Computed values

Within r²SCAN, F7 La1 Sr2 [P3m1] is found to have a hole Frohlich coupling of 21.1.
Ag2 Ba1 F2 Sr1 Te2 [P4mm] was studied in r²SCAN, where its hole Frohlich coupling equals 2.73 and its hole polaron binding equals 71 meV.